First-principles data

tantalum tungsten germanide Ta<sub>2</sub>WGe<sub>6</sub> [C222] by PBEsol -> Debye temperature derived from elastic moduli 422.3 K
V2PtSi2 [Immm] by PBEsol -> Debye temperature derived from elastic moduli 397.4 K
PtPdIn [C2/m] by HSE06 -> Debye temperature derived from elastic moduli 256.3 K
NiAuIn<sub>4</sub> intermetallic [P4/mmm] by r2SCAN -> Debye temperature derived from elastic moduli 225.7 K
Na<sub>2</sub>Mg<sub>2</sub>PSb [P4mm] by BLYP -> Debye temperature derived from elastic moduli 263.8 K
Sr<sub>2</sub>CuZn intermetallic [R3m] by rVV10 -> Debye temperature derived from elastic moduli 164.2 K
CoNiSn<sub>2</sub> intermetallic [P-3m1] by PBEsol -> Debye temperature derived from elastic moduli 324.8 K
Ta<sub>5</sub>Nb intermetallic [Cmmm] by HSE06 -> Debye temperature derived from elastic moduli 251.8 K
Mg<sub>2</sub>BeHg<sub>3</sub>Se<sub>3</sub>Te<sub>3</sub> [Cm] by PBEsol -> Debye temperature derived from elastic moduli 173.5 K
Rb<sub>2</sub>Cd<sub>2</sub>OSe<sub>2</sub> [C2/m] by PBEsol -> Debye temperature derived from elastic moduli 183.4 K
MoPd<sub>3</sub> intermetallic [P6<sub>3</sub>/mmc] by SOGGA11 -> Debye temperature derived from elastic moduli 349.5 K
FeGa2 [Fm-3m] by PET-OMat-S (machine-learned potential) (remark: not the ground state) -> Debye temperature derived from elastic moduli 182.0 K
Au<sub>2</sub>NaAg<sub>5</sub> intermetallic [Cmmm] by PET-MAD-S 1.6 (machine-learned potential) -> Debye temperature derived from elastic moduli 204.9 K
Sr<sub>2</sub>AuCu intermetallic [Fm-3m] by PBEsol -> Debye temperature derived from elastic moduli 187.6 K
Ta<sub>5</sub>NbC<sub>2</sub>N<sub>4</sub> [Amm2] by PBEsol -> Debye temperature derived from elastic moduli 540.5 K
TiPdSi [P-6m2] by PBEsol -> Debye temperature derived from elastic moduli 441.3 K
BaScSe2F [P4/mmm] by PBEsol -> Debye temperature derived from elastic moduli 328.1 K
InGa5PSb5 [Pmm2] by PBEsol -> Debye temperature derived from elastic moduli 251.6 K
CdSnO3 [C2/m] by rVV10 -> Debye temperature derived from elastic moduli 222.2 K
Cs<sub>2</sub>MgBrClI<sub>2</sub> [Immm] by LDA -> Debye temperature derived from elastic moduli 125.2 K
Ga<sub>3</sub>Al<sub>2</sub>AsN<sub>2</sub>P<sub>2</sub> [Cm] by PET-OMAD-S (machine-learned potential) -> Debye temperature derived from elastic moduli 470.4 K
SrAu intermetallic [R-3m] by vdW-DF-C09 -> Debye temperature derived from elastic moduli 112.0 K
LiScPd<sub>2</sub> intermetallic [P4/mmm] by PET-OMAD-S (machine-learned potential) -> Debye temperature derived from elastic moduli 327.9 K
ZrAlZn intermetallic [I4mm] by HSE06 -> Debye temperature derived from elastic moduli 336.8 K